Computed values

crystal	system	functional	result
the gas-phase ligand exchange InH(CH3)2 + SiH4 → InH2(CH3) + SiH3CH3	-	ωB97X-D3(BJ)	r(In–C) of the reacting bond in the first reactant 2.15 Å; In–C Mayer bond order in the first reactant (reacting bond) 1.02; Hirshfeld partial charge on the In atom of the first reactant 0.55 e; length of the reacting Si–H bond in the second reactant 1.48 Å; MBO of the reacting Si–H bond in reactant 2 0.96; charge on the silicon centre in the second reactant by Hirshfeld partitioning 0.29 e
the transition state of the gas-phase protolysis InCp + CH3SH → In(CH3S) + CpH	singlet path	ωB97X-D3(BJ)	bond-breaking In···C distance 2.92 Å; Mayer bond order (MBO) of the In–C bond being broken 0.54; bond-breaking H···S distance 1.58 Å; Mayer bond order (MBO) of the H–S bond being broken 0.54; length of the developing indium–sulfur bond 2.62 Å; forming-bond In-S Mayer BO 0.61